Computed values

CoGaSn (F-43m) was studied in DFT-r2SCAN, where its V/N equals 16.9 A^3/atom.
Within DFT-r2SCAN, orthorhombic Mn₅Fe (Cmmm) is found to have a V/N of 13.5 A^3/atom.
monoclinic MgIrO₄ (P2/c) was studied in DFT-r2SCAN, where its V/N equals 10.8 A^3/atom.
Within DFT-r2SCAN, trigonal LaScNi₂Si₂ (P3̄m1) is found to have a V/N of 17.5 A^3/atom.
Nb3Si2 (P4/mbm) was studied in DFT-r2SCAN, where its V/N equals 15.9 A^3/atom.
Within DFT-r2SCAN, tetragonal Rb₂CaCl₄ (I4/mmm) is found to have a V/N of 33.5 A^3/atom.
orthorhombic Sc₃Ni₄Ge₄ (Immm) was studied in DFT-r2SCAN, where its V/N equals 14.9 A^3/atom.
orthorhombic Si₂Se (Cmcm) was studied in r²SCANh, where its V/N equals 23.6 A^3/atom.
tetragonal Ag₁₆BiGa₇B₈S₃₂ (I4̄) was studied in r²SCANh, where its V/N equals 19.1 A^3/atom.
3R-niobium disulphide (R3m) was studied in optB86b-vdW, where its V/N equals 19.3 A^3/atom.
Within DFT-r2SCAN, rhombohedral Co₄AlSi₃ (R3) is found to have a V/N of 10.9 A^3/atom.
Within r²SCAN+rVV10, Bi5Os2O12 (C2/m) is found to have a V/N of 14.4 A^3/atom.